Within r2SCAN+rVV10, a T-phase (P42/nmc) ZrO2 (101) film with 5 layers of metal ions and vacuum on both sides (indices based on a 3.6 × 3.6 × 5.2 Å unit cell, F substituted for 2 O per 45 Å² on each face, 2 F per O removed) (remark: not checked against measurements; the k-mesh can miss a band edge) is found to have an ionisation energy (mean of both faces) of 9.15 eV, an electron affinity (mean of both faces) of 4.36 eV and a theoretical band gap (counting any surface states) of 4.79 eV.